Calculated properties

formula & system & theory & remark & removal energy at the easiest site found, with any ligands taken from the surface [eV] \\
\hline
Si(100)-(2×1), with one OH and one H on each dimer, and every OH on the same side of the row, after replacing 1.7 OH per nm² by F & removal of one surface atom as SiF(g), 1.18 nm² cell & HSE06//r²SCAN+rVV10 & not checked against measurements; an upper bound & 6.11 \\